DFT results

| Crystal | Space group | System | Method | Result |
|---|---|---|---|---|
| CaPdF₆ | P3̄1c | - | DFT-r2SCAN | ε(0) 5.2 |
| barium tetrachloroaluminate (BaAl₂Cl₈) | P2/c | - | r²SCAN and r²SCAN+rVV10 | highest longitudinal-optic (LO) polar mode frequency 537 1/cm |
| CdZnTe2 | I-42d | holes | HSE06 + SOC | thermoelectric power at 900 K and a carrier density of 1e+18 cm⁻³ 611 μV K⁻¹; thermoelectric power at 900 K and a carrier density of 1e+19 cm⁻³ 414 μV K⁻¹; thermoelectric power at 900 K and a carrier density of 1e+20 cm⁻³ 224 μV K⁻¹; thermoelectric power at 900 K and a carrier density of 1e+21 cm⁻³ 85 μV K⁻¹ |
| Sr₃LaMnCrO₈ | Amm2 | temp. 300 K | r²SCAN+U | force from third-order IFCs as % of that from second-order IFCs at classical thermal displacements 13; percent of heat-carrying phonon scattering due to four-phonon processes 9; percentage contribution of tunneling to thermal conductivity 6 |